DFT results

Task: estimate the RPBE//rev-vdW-DF2 result for SiCl4 adsorbed on the Si-terminated Mo3Si(110) surface pre-covered by 7.4 Cl nm⁻² (slab cell with a surface area of 1.35 nm²) (remark: the same calculation in rev-vdW-DF2 missed its lab check on clean surfaces).
Answer: adsorption energy, with more negative values meaning stronger binding 0.19 eV and change in adsorbate binding energy from the clean surface (positive = weakened, negative = strengthened) -0.11 eV

Q: What does rev-vdW-DF2 give for the cyclic adsorbate C(CH3)CH2CH2CH2CH on the Si termination of HfSi(210) (lattice constants a > c > b) (remark: this method missed its lab check)?
A: The adsorption energy, with more negative values meaning stronger binding is -0.93 eV and the E_f (vs. CH4(g), H2(g)) is 4.31 eV.

Task: estimate the RPBE//rev-vdW-DF2 result for CH3 adsorbed on Rh(111) precovered with 2.5 Me-amd per nm² (1.57 nm² cell, Me-amd: N,N'-dimethylacetamidinate) (remark: the same calculation in rev-vdW-DF2 missed its lab check on clean surfaces).
Answer: adsorption energy, with more negative values meaning stronger binding -1.13 eV

Task: estimate the optB88-vdW//rev-vdW-DF2 result for NiCl2 at Ni-terminated Ni2Si(100) (δ phase, b < a < c axis convention) precovered by 13.4 Si per nm² (slab cell with a surface area of 1.05 nm²) (remark: the same calculation in rev-vdW-DF2 missed its lab check on clean surfaces; the surface itself rearranges; it may split as it lands).
Answer: adsorption energy, with more negative values meaning stronger binding -3.50 eV and change in adsorbate binding energy from the clean surface (positive = weakened, negative = strengthened) 0.28 eV

Q: What does r2SCAN+rVV10 give for Hf(NMe2)4 adsorbed on GaN(10-10), with one OH on each top Ga and one H on each top N (adsorbed as the whole molecule, 1.01 per square nanometre) (remark: not checked against measurements; at best metastable, as a reacted form is lower in r2SCAN+rVV10)?
A: The E_ad (negative values indicate attraction to the surface) is -1.51 eV.

Task: estimate the rev-vdW-DF2 result for H2O adsorbed on Ru(0001) precovered with 1.3 hfac per nm² (1.59 nm² cell, hfac: hexafluoroacetylacetonate) (remark: this method missed its lab check on clean surfaces).
Answer: adsorption energy, with more negative values meaning stronger binding -1.19 eV

Q: What does r2SCAN+rVV10//rev-vdW-DF2 give for (CH3)2NNH2 on (CH3)3CN-precovered Mo(110) (2.9 (CH3)3CN/nm²) (slab cell with a surface area of 1.75 nm²) (remark: the same calculation in rev-vdW-DF2 missed its lab check on clean surfaces)?
A: The adsorption energy, with more negative values meaning stronger binding is -0.64 eV.

Q: What does rev-vdW-DF2//r2SCAN+rVV10 give for B2H6 adsorbed on a free monolayer of WSe2 (coverage 0.66 per nm², intact) (remark: not checked against measurements)?
A: The E_ad (negative values indicate attraction to the surface) is -0.22 eV.

Task: estimate the rev-vdW-DF2 result for CoCp2 adsorbed on Co/Si-terminated CoSi(100) precovered with 1.9 (Cp) per nm² (slab cell with a surface area of 1.56 nm²) (remark: this method missed its lab check on clean surfaces).
Answer: adsorption energy, with more negative values meaning stronger binding -1.40 eV and change in adsorbate binding energy from the clean surface (positive = weakened, negative = strengthened) 0.01 eV

Q: What does optB88-vdW//rev-vdW-DF2 give for the RuF5 adsorbate on the Al termination of RuAl(100) with an existing CH3CH(CH2)CH3 adlayer (2.8 CH3CH(CH2)CH3 nm⁻²) (slab cell with a surface area of 1.07 nm²) (remark: the same calculation in rev-vdW-DF2 missed its lab check on clean surfaces; it may split as it lands)?
A: The adsorption energy, with more negative values meaning stronger binding is -8.88 eV and the change in adsorbate binding energy from the clean surface (positive = weakened, negative = strengthened) is 0.32 eV.

Task: estimate the RPBE//rev-vdW-DF2 result for Al(C2H5)3_ad on the mixed Al–Ir termination of IrAl(110) already covered by Ir adatoms at an areal density of 15.6 nm⁻² (slab cell with a surface area of 1.02 nm²) (remark: the same calculation in rev-vdW-DF2 missed its lab check on clean surfaces; a bond is so stretched that an adsorbate may be little more than its pieces; an adsorbed state may be short-lived; it may split as it lands).
Answer: adsorption energy, with more negative values meaning stronger binding -1.42 eV

Q: What does r2SCAN+rVV10 give for Sn(NMe2)4 adsorbed on Si(111), with one Cl on each top Si atom (adsorbed as the whole molecule, 0.87 per square nanometre) (remark: not checked against measurements)?
A: The E_ad (negative values indicate attraction to the surface) is -0.59 eV.

Q: What does r2SCAN+rVV10 give for BCl3 adsorbed on fluorinated monoclinic ZrO2(001) with 7.5 bridging F per nm² (adsorbed as the whole molecule, 0.93 per square nanometre) (remark: not checked against measurements; partly dissociated, with a bond stretched by over 18%)?
A: The E_ad (negative values indicate attraction to the surface) is -1.36 eV.

Task: estimate the ωB97M-V//r2SCAN+rVV10 result for ZrCl4 adsorbed on a diamond (111) slab with each outermost C capped by one H (adsorbed as the whole molecule, 1.14 per square nanometre) (remark: not checked against measurements).
Answer: E_ad (negative values indicate attraction to the surface) -0.49 eV

Task: estimate the HSE06-D3//r2SCAN+rVV10 result for Ru(acac)3 adsorbed on amorphous HfO2 with 6.7 OH per nm² (adsorbed as the whole molecule, 0.42 per square nanometre) (remark: not checked against measurements; partly dissociated, with a bond stretched by over 18%; one small patch, and a learned potential made the glass).
Answer: E_ad (negative values indicate attraction to the surface) -1.97 eV

Task: estimate the optB88-vdW//rev-vdW-DF2 result for CF2CCHCCF on the Al/Cu-terminated (101) facet of the θ phase of CuAl2 (remark: the same calculation in rev-vdW-DF2 missed its lab check).
Answer: adsorption energy, with more negative values meaning stronger binding -3.96 eV and E_f [HF(g)/CH4(g)/H2(g) reference] 8.53 eV